Fe₂CoNi₅ (space group Pmmm, no. 47), +2.4% strain along [001], no Poisson relaxation
functional: GGA-PBEsol
average nearest-neighbor distance ⟨d_NN⟩: 2.470 Å
minimum distance from Co to its nearest neighbors: 2.467 Å
d_max from Co to its first coordination shell: 2.497 Å

Ga₂SeSTe (space group Cc, no. 9)
functional: mTASK
photon energy at which the absorption coefficient reaches 10 μm⁻¹: 3.720 eV
optical reflectance for 589 nm light: 17.01 %
refractive index at 589 nm: 2.404
k at 589 nm: 0.000
refractive index at 193 nm: 2.199
k at 193 nm: 1.478